Calculated properties

Within r2SCAN meta-GGA, CrTi2N4 [Fd-3m] is found to have a magnetic moment of 0.28 μ_B/atom.
CaCdVO$_{3}$Te [P2$_{1}$, monoclinic] was studied in r2SCAN+rVV10 (remark: the magnetic order is undecided), where its magnetic moment equals 0.14 μ_B/atom.